First-principles data

At the transition-state theory on HSE06-D3(BJ)//r2SCAN+rVV10 (no better than guessing on published processes) level, the initial uptake of SiCl4 with no inhibitor on bare Ge(100), with buckled dimers (p(2×2)) versus amorphous SiO2 with 4.1 OH per nm² (precursor at 10 Pa) (remark: r2SCAN+rVV10 missed its lab check on sticking probabilities; first steps on ideal surfaces, not a film's selectivity; one patch of a glass that a learned potential made; the reference surface relaxed to a lower form; the slab has a lower form; this approach missed its lab check on selectivity; uptake on bare Ge may be too low) shows a log10 of the ratio of the uptake rate on bare Ge to that on SiO$_2$ at 400 °C of 5.4 and a log10 of the ratio of the uptake rate on bare Ge to that on SiO$_2$ at 500 °C of 4.3.